Computed values

Task: estimate the HSEsol result for yttrium-site nickel in cubic Y2O3 (Ia-3, #206) (minimum-energy configuration at every charge state) (remark: the supercell may bias an open shell's anisotropy; not checked against measurements).
Answer: sensitivity of the defect formation energy to biaxial tensile strain in the (001) plane, charge state -1, electron chemical potential at the VBM 71 meV/%, rate of change of the formation energy with uniaxial-stress tensile strain along [110], q = -1, Fermi energy at the valence band edge, lowest value over orientations 11 meV/% and max. dE_f/dε over orientations (uniaxial stress ∥ [110], tensile ε > 0, q = -1, E_F = E_VBM) 46 meV/%

Task: estimate the r2SCAN result for oxygen-site carbon in alpha-Al2O3 (minimum-energy configuration at every charge state) (remark: the supercell may bias an open shell's anisotropy; not checked against measurements).
Answer: sensitivity of the defect formation energy to biaxial tensile strain in the (001) plane, charge state -1, electron chemical potential at the VBM -259 meV/%, rate of change of the formation energy with uniaxial-stress tensile strain along [100], q = -1, Fermi energy at the valence band edge, lowest value over orientations -109 meV/% and max. dE_f/dε over orientations (uniaxial stress ∥ [100], tensile ε > 0, q = -1, E_F = E_VBM) -82 meV/%

Task: estimate the r2SCAN result for silicon-site aluminum in alpha-quartz SiO2 (P3221, #154) (minimum-energy configuration at every charge state) (remark: the supercell may bias an open shell's anisotropy; not checked against measurements).
Answer: sensitivity of the defect formation energy to biaxial tensile strain in the (001) plane, charge state +1, electron chemical potential at the VBM -36 meV/%, rate of change of the formation energy with uniaxial-stress tensile strain along [100], q = +1, Fermi energy at the valence band edge, lowest value over orientations -25 meV/% and max. dE_f/dε over orientations (uniaxial stress ∥ [100], tensile ε > 0, q = +1, E_F = E_VBM) 5 meV/%

Q: What does HSE06 give for gallium-site tin paired with a gallium-site vacancy in monoclinic Ga2O3 (minimum-energy configuration at every charge state) (remark: the supercell may bias an open shell's anisotropy; not checked against measurements)?
A: The formation energy sensitivity to equibiaxial tensile strain in the (001) plane for the defect with charge 0, ∂E_form/∂ε is 34 meV/% and the slope of defect formation energy vs. axial tensile strain, uniaxial stress in the [100] direction, q = 0 is -33 meV/%.